Calculated properties

polar orthorhombic (Pca21) HfO2 with Zr on 25% of the cation sites, with the dopants filling adjacent cation planes in turn, normal to the polar phase's a axis, stress-free, Hf24Zr8O64 cell, uniform polarization reversal with oxygen crossing the cation planes, through Pbcm; PBEsol (remark: the same calculation in r2SCAN+rVV10 missed its lab check; real films switch at far lower fields); forward-switching intrinsic Ec, from the steepest gradient of the energy–polarization path: 17.0 MV/cm; Ec (intrinsic, max. path slope, backward): 17.0 MV/cm
wurtzite AlN doped with 25% Nd on the cation sites, cell relaxed to zero stress, single Al₃₆Nd₁₂N₄₈ SQS, all units switched together via the layered hexagonal phase; r2SCAN (remark: the same calculation in r2SCAN+rVV10 missed its lab check; real films switch at far lower fields); forward-switching intrinsic Ec, from the steepest gradient of the energy–polarization path: 37.4 MV/cm; Ec (intrinsic, max. path slope, backward): 33.5 MV/cm
polar o-HfO₂ with 3.12% of the cations replaced by Mg and 1.56% of the O sites left vacant as compensation, -3% biaxially strained (111) film, disorder represented by a single Hf₃₁MgO₆₃ SQS, concerted polarization flip, polar and spacer layers exchanging roles; PBEsol (remark: the same calculation in r2SCAN+rVV10 missed its lab check; real films switch at far lower fields); forward-switching intrinsic Ec, from the steepest gradient of the energy–polarization path: 17.0 MV/cm; Ec (intrinsic, max. path slope, backward): 9.0 MV/cm
polar o-HfO₂ with 3.12% of the cations replaced by Sr and 1.56% of the O sites left vacant as compensation, -1% biaxially strained (111) film, disorder represented by a single Hf₃₁SrO₆₃ SQS, concerted polarization flip along the tetragonal pathway; r2SCAN (remark: the same calculation in r2SCAN+rVV10 missed its lab check; the tetragonal structure is distorted; real films switch at far lower fields); forward-switching intrinsic Ec, from the steepest gradient of the energy–polarization path: 19.9 MV/cm; Ec (intrinsic, max. path slope, backward): 11.9 MV/cm
Sc,Ta-codoped polar orthorhombic Hf₀.₅Zr₀.₅O₂ (Pca2₁) with 12.5% Sc and 12.5% Ta on the cation sites, stress-free, one Hf₁₂Zr₁₂Sc₄Ta₄O₆₄ SQS, homogeneous ferroelectric reversal, oxygen shifting across the cation planes via the Pbcm phase; LDA (remark: the same calculation in r2SCAN+rVV10 missed its lab check; real films switch at far lower fields); forward-switching intrinsic Ec, from the steepest gradient of the energy–polarization path: 17.8 MV/cm; Ec (intrinsic, max. path slope, backward): 17.0 MV/cm
polar o-Hf₀.₅Zr₀.₅O₂ with 6.25% of the cations replaced by Sc and 1.56% of the O sites left vacant as compensation, -2% biaxially strained (001) film, disorder represented by a single Hf₁₅Zr₁₅Sc₂O₆₃ SQS, concerted polarization flip, polar and spacer layers exchanging roles; LDA (remark: the same calculation in r2SCAN+rVV10 missed its lab check; real films switch at far lower fields); forward-switching intrinsic Ec, from the steepest gradient of the energy–polarization path: 10.2 MV/cm; Ec (intrinsic, max. path slope, backward): 9.6 MV/cm
wurtzite ZnO doped with 25% Cd on the cation sites, cell relaxed to zero stress, single Zn₃₆Cd₁₂O₄₈ SQS, all units switched together via the layered hexagonal phase; PBEsol (remark: the same calculation in r2SCAN+rVV10 missed its lab check; real films switch at far lower fields); forward-switching intrinsic Ec, from the steepest gradient of the energy–polarization path: 17.1 MV/cm; Ec (intrinsic, max. path slope, backward): 16.8 MV/cm
Be-doped wurtzite Al₀.₇₅Sc₀.₂₅N with 18.8% cation substitution and compensating N vacancies on 6.25% of N sites, cell relaxed to zero stress, single Al₂₇Sc₁₂Be₉N₄₅ SQS, all units switched together via the layered hexagonal phase; PBEsol (remark: the same calculation in r2SCAN+rVV10 missed its lab check; real films switch at far lower fields); forward-switching intrinsic Ec, from the steepest gradient of the energy–polarization path: 9.5 MV/cm; Ec (intrinsic, max. path slope, backward): 10.5 MV/cm